Within r2SCAN, In2 Si2 Y5 in Cmce is found to have a Re(ε) at 633 nm of 0.08 and an imaginary part of the dielectric constant at a wavelength of 633 nm of 15.
Within r2SCAN, Pd2 Pt3 in I4/mmm is found to have a Re(ε) at 633 nm of -24 and an imaginary part of the dielectric constant at a wavelength of 633 nm of 21.
Within r2SCAN, Zr2GaP in Cmcm is found to have a Re(ε) at 633 nm of 4.7 and an imaginary part of the dielectric constant at a wavelength of 633 nm of 15.
Within r2SCAN+rVV10, Ac4 Al1 Te3 in Pm-3m is found to have a Re(ε) at 633 nm of 0.67 and an imaginary part of the dielectric constant at a wavelength of 633 nm of 7.8.
Al1 Bi2 Hf6 in P-62m was studied in r2SCAN, where its Re(ε) at 633 nm equals 7.1 and its imaginary part of the dielectric constant at a wavelength of 633 nm equals 26.
Within r2SCAN, Ag2 Sn2 Sr1 in I4/mmm is found to have a Re(ε) at 633 nm of 4.2 and an imaginary part of the dielectric constant at a wavelength of 633 nm of 10.
Within r2SCAN, Al3 Sc2 Zn4 in Cmce is found to have a Re(ε) at 633 nm of -4.6 and an imaginary part of the dielectric constant at a wavelength of 633 nm of 24.
Within r2SCAN, Ag1 Ga6 in P4/mmm is found to have a Re(ε) at 633 nm of -39 and an imaginary part of the dielectric constant at a wavelength of 633 nm of 44.